Computed values

[r²SCAN+rVV10] cubic Ba2ScPaO6 (Fm-3m): calculated band gap = 3.8 eV